First-principles data

Zr4SnSi3 [P21/m] was studied in r²SCAN, where its theoretical density equals 6.20 g/cc, its energy relative to competing phases equals 81 meV atom⁻¹, its atomization energy per atom equals 5.82 eV/atom and its D(E$_{F}$) equals 0.24 per eV per atom. Within r²SCAN, calcite-type FeBO$_{3}$ is found to have a theoretical density of 4.26 g/cc, an energy relative to competing phases of 1 meV atom⁻¹ and an atomization energy per atom of 5.99 eV/atom. Experimentally, FeBO3 (R-3c) has a density of 4.28 g/cm³ (trigonal, 298 K, X-ray density). Within r2SCAN+rVV10, cubic GdPb$_{3}$ [Pm$\bar{3}$m, No. 221] is found to have a theoretical density of 11.47 g/cc, an energy relative to competing phases of 3 meV atom⁻¹, an atomization energy per atom of 3.80 eV/atom and a D(E$_{F}$) of 0.67 per eV per atom. HfMnGe [P-62m] was studied in r²SCAN, where its theoretical density equals 10.24 g/cc, its energy relative to competing phases equals -130 meV atom⁻¹, its atomization energy per atom equals 5.15 eV/atom and its D(E$_{F}$) equals 0.39 per eV per atom. Within r²SCAN, trigonal Y$_{3}$As$_{2}$Te [P$\bar{3}$m1, No. 164] is found to have a theoretical density of 5.75 g/cc, an energy relative to competing phases of 1 meV atom⁻¹, an atomization energy per atom of 5.19 eV/atom and a D(E$_{F}$) of 0.23 per eV per atom. Within r²SCAN, tetragonal ZnIn$_{2}$O$_{4}$ [P4$_{1}$22, No. 91] is found to have a theoretical density of 6.75 g/cc, an energy relative to competing phases of 60 meV atom⁻¹ and an atomization energy per atom of 4.25 eV/atom. Within r²SCAN, Cd4ZnS5 [Cmc21] is found to have a theoretical density of 4.66 g/cc, an energy relative to competing phases of 5 meV atom⁻¹ and an atomization energy per atom of 2.89 eV/atom. NiPd2Sn4 [R-3m] was studied in r²SCAN, where its theoretical density equals 8.76 g/cc, its energy relative to competing phases equals 34 meV atom⁻¹, its atomization energy per atom equals 4.01 eV/atom and its D(E$_{F}$) equals 0.34 per eV per atom.